crystal & space group & theory & lowest Γ-point phonon frequency excluding acoustic modes (imaginary reported as negative) [cm^-1] \\
\hline
trigonal Zr$_4$Al$_2$CN & P$\bar{3}$m1 & PET-OMat-S (machine-learned potential) & 66.13 \\